First-principles data

- bare m-ZrO2(-111) surface, ordered monolayer of the sulfonic acid C4H10O3S (R-SO3H → RSO3* + H*, R = butyl, H* on a surface anion), surface density 4.51 molecules per nm², 2 in each cell: optB88-vdW on rev-vdW-DF2 geometries (remark: not checked against measurements) energy of reaction per attached molecule starting from the unfunctionalised substrate and the gas (negative if downhill) -2.74 eV
- bare Cu(100) surface, ordered monolayer of the sulfonic acid C6H6O3S (R-SO3H → RSO3* + ½ H2, R = phenyl), surface density 5.26 molecules per nm², 2 in each cell: rev-vdW-DF2 (remark: not checked against measurements) energy of reaction per attached molecule starting from the unfunctionalised substrate and the gas (negative if downhill) -1.36 eV, monolayer formation energy per unit area from the uncoated surface and the gas (negative if favourable) -7.2 eV/nm², Φ_bare 4.81 eV
- bare Ag(111) surface, ordered monolayer of the thiol C11H22S (R-SH → RS* + ½ H2, R = undec-10-enyl), surface density 3.97 molecules per nm², 2 in each cell: optB88-vdW on rev-vdW-DF2 geometries (remark: not checked against measurements; without the metal adatoms that real thiolates bind) energy of reaction per attached molecule starting from the unfunctionalised substrate and the gas (negative if downhill) -1.88 eV
- bare Ta(110), ordered monolayer of the carboxylic acid C3H6O2 (R-COOH → RCOO* + ½ H2, R = ethyl), 5.21 molecules per nm², 2 per cell: rev-vdW-DF2 (remark: not checked against measurements; a carboxylate has bent over, and binds through its carbon too) energy of reaction per attached molecule starting from the unfunctionalised substrate and the gas (negative if downhill) -3.29 eV, monolayer formation energy per unit area from the uncoated surface and the gas (negative if favourable) -17.2 eV/nm²
- unpassivated (10-10) face of wurtzite ZnO, ordered monolayer of the carboxylic acid C7H5F9O2 (R-COOH → RCOO* + H*, R = 1H,1H,2H,2H-perfluorohexyl, H* on a surface anion), surface density 1.99 molecules per nm², 1 in each cell: r²SCAN+rVV10 on rev-vdW-DF2 geometries (remark: not checked against measurements) energy of reaction per attached molecule starting from the unfunctionalised substrate and the gas (negative if downhill) -3.27 eV
- bare AlN(10-10), ordered monolayer of the carboxylic acid C3H6O2 (R-COOH → RCOO* + H*, R = ethyl, H* on a surface anion), 4.32 molecules per nm², 2 per cell: rev-vdW-DF2 (remark: not checked against measurements) energy of reaction per attached molecule starting from the unfunctionalised substrate and the gas (negative if downhill) -4.12 eV, monolayer formation energy per unit area from the uncoated surface and the gas (negative if favourable) -17.8 eV/nm²
- bare hex-La2O3(0001), ordered monolayer of the thiol C6H6S (R-SH → RS* + H*, R = phenyl, H* on a surface anion), surface density 4.99 molecules per nm², 2 in each cell: BEEF-vdW on rev-vdW-DF2 geometries (remark: not checked against measurements; includes a rearrangement of the surface) energy of reaction per attached molecule starting from the unfunctionalised substrate and the gas (negative if downhill) -0.68 eV
- bare Al(111) surface, ordered monolayer of the carboxylic acid C13H23F3O2 (R-COOH → RCOO* + ½ H2, R = 12,12,12-trifluorododecyl), surface density 4.15 molecules per nm², 2 in each cell: r²SCAN+rVV10 on rev-vdW-DF2 geometries (remark: not checked against measurements; a thicker slab binds a little more weakly) energy of reaction per attached molecule starting from the unfunctionalised substrate and the gas (negative if downhill) -2.78 eV
- bare NiAl(110), ordered monolayer of the carboxylic acid C7H6O2 (R-COOH → RCOO* + ½ H2, R = phenyl), 3.46 molecules per nm², 2 per cell: optB88-vdW on rev-vdW-DF2 geometries (remark: not checked against measurements) energy of reaction per attached molecule starting from the unfunctionalised substrate and the gas (negative if downhill) -2.06 eV
- bare Rh(111) surface, ordered monolayer of the alcohol C10H5F17O (R-OH → RO* + ½ H2, R = 1H,1H,2H,2H-perfluorodecyl), surface density 2.68 molecules per nm², 1 in each cell: optB88-vdW on rev-vdW-DF2 geometries (remark: not checked against measurements) energy of reaction per attached molecule starting from the unfunctionalised substrate and the gas (negative if downhill) -1.47 eV
- uncoated MgO(100) substrate, ordered monolayer of the alcohol C8H18O (R-OH → RO* + H*, R = octyl, H* on a surface anion), surface density 4.55 molecules per nm², 2 in each cell: r²SCAN+rVV10 on rev-vdW-DF2 geometries (remark: not checked against measurements; protons moved, so the layer isn't quite the equation's product) energy of reaction per attached molecule starting from the unfunctionalised substrate and the gas (negative if downhill) -1.47 eV
- bare Pt(111), ordered monolayer of the alcohol C18H38O (R-OH → RO* + ½ H2, R = octadecyl), 3.75 molecules per nm², 1 per cell: optB88-vdW on rev-vdW-DF2 geometries (remark: not checked against measurements) energy of reaction per attached molecule starting from the unfunctionalised substrate and the gas (negative if downhill) -1.79 eV
- bare GeO2(110) in the rutile structure, ordered monolayer of the alcohol C12H26O (R-OH → RO* + H*, R = dodecyl, H* on a surface anion), surface density 2.8 molecules per nm², 1 in each cell: BEEF-vdW on rev-vdW-DF2 geometries (remark: not checked against measurements; sensitive to the slab's thickness) energy of reaction per attached molecule starting from the unfunctionalised substrate and the gas (negative if downhill) -1.86 eV
- bare Au(111) surface, ordered monolayer of the phosphonic acid C11H25O3P (R-PO(OH)2 → RPO3H* + ½ H2, R = undecyl), surface density 3.43 molecules per nm², 1 in each cell: BEEF-vdW on rev-vdW-DF2 geometries (remark: not checked against measurements; without the herringbone reconstruction) energy of reaction per attached molecule starting from the unfunctionalised substrate and the gas (negative if downhill) -0.71 eV, Φ_bare 5.35 eV
- bare m-HfO2(001) surface, ordered monolayer of the carboxylic acid C8H8O2 (R-COOH → RCOO* + H*, R = benzyl, H* on a surface anion), surface density 3.79 molecules per nm², 2 in each cell: BEEF-vdW on rev-vdW-DF2 geometries (remark: not checked against measurements; the surface may rebuild to a lower form; includes a rearrangement of the surface) energy of reaction per attached molecule starting from the unfunctionalised substrate and the gas (negative if downhill) -2.01 eV
- bare tetragonal SrTiO3(001), TiO2-ended, ordered monolayer of the sulfonic acid C12H26O3S (R-SO3H → RSO3* + H*, R = dodecyl, H* on a surface anion), surface density 4.95 molecules per nm², 3 in each cell: BEEF-vdW on rev-vdW-DF2 geometries (remark: not checked against measurements) energy of reaction per attached molecule starting from the unfunctionalised substrate and the gas (negative if downhill) -2.31 eV
- uncoated TiN(100) substrate, ordered monolayer of the carboxylic acid C13H23F3O2 (R-COOH → RCOO* + ½ H2, R = 12,12,12-trifluorododecyl), surface density 4.48 molecules per nm², 2 in each cell: rev-vdW-DF2 (remark: not checked against measurements) energy of reaction per attached molecule starting from the unfunctionalised substrate and the gas (negative if downhill) -3.25 eV, monolayer formation energy per unit area from the uncoated surface and the gas (negative if favourable) -14.6 eV/nm², Φ_bare 3.19 eV
- bare Pd(111), ordered monolayer of the thiol C12H26S (R-SH → RS* + ½ H2, R = dodecyl), 5.09 molecules per nm², 1 per cell: BEEF-vdW on rev-vdW-DF2 geometries (remark: not checked against measurements; r2SCAN+rVV10's magnetism here may be an artefact) energy of reaction per attached molecule starting from the unfunctionalised substrate and the gas (negative if downhill) -1.55 eV, Φ_bare 5.48 eV
- bare TiO2(110) in the rutile structure, ordered monolayer of the thiol C2H6S (R-SH → RS* + H*, R = ethyl, H* on a surface anion), surface density 3.49 molecules per nm², 2 in each cell: r²SCAN+rVV10 on rev-vdW-DF2 geometries (remark: not checked against measurements; sensitive to the slab's thickness; protons moved, so the layer isn't quite the equation's product) energy of reaction per attached molecule starting from the unfunctionalised substrate and the gas (negative if downhill) -1.14 eV
- clean (1-102) facet of α-phase Al2O3, ordered monolayer of the amine C6H7N (R-NH2 → RNH2*, R = phenyl), surface density 4.11 molecules per nm², 2 in each cell: rev-vdW-DF2 (remark: not checked against measurements) energy of reaction per attached molecule starting from the unfunctionalised substrate and the gas (negative if downhill) -1.84 eV, monolayer formation energy per unit area from the uncoated surface and the gas (negative if favourable) -7.5 eV/nm²
- bare W(110) surface, ordered monolayer of the carboxylic acid C13H23F3O2 (R-COOH → RCOO* + ½ H2, R = 12,12,12-trifluorododecyl), surface density 4.04 molecules per nm², 2 in each cell: r²SCAN+rVV10 on rev-vdW-DF2 geometries (remark: not checked against measurements; a carboxylate has bent over, and binds through its carbon too) energy of reaction per attached molecule starting from the unfunctionalised substrate and the gas (negative if downhill) -3.28 eV
- bare θ-TaN(0001), ending in Ta, ordered monolayer of the amine C4H11N (R-NH2 → RNH2*, R = butyl), surface density 5.38 molecules per nm², 2 in each cell: rev-vdW-DF2 (remark: not checked against measurements; the uncoated surface has a lower, rebuilt form) energy of reaction per attached molecule starting from the unfunctionalised substrate and the gas (negative if downhill) -1.29 eV, monolayer formation energy per unit area from the uncoated surface and the gas (negative if favourable) -6.9 eV/nm²
- diamond(111) fully terminated by H, one H per top-layer C atom, ordered monolayer of the alkene C10H20 (C-H* + R-CH=CH2 → C-CH2CH2R*, R = octyl), surface density 3.65 molecules per nm², 1 in each cell: optB88-vdW on rev-vdW-DF2 geometries (remark: not checked against measurements) energy of reaction per attached molecule starting from the unfunctionalised substrate and the gas (negative if downhill) -1.12 eV
- bare Mo(110) surface, ordered monolayer of the carboxylic acid C7H5F9O2 (R-COOH → RCOO* + ½ H2, R = 1H,1H,2H,2H-perfluorohexyl), surface density 2.38 molecules per nm², 1 in each cell: r²SCAN+rVV10 on rev-vdW-DF2 geometries (remark: not checked against measurements; a carboxylate has bent over, and binds through its carbon too) energy of reaction per attached molecule starting from the unfunctionalised substrate and the gas (negative if downhill) -2.97 eV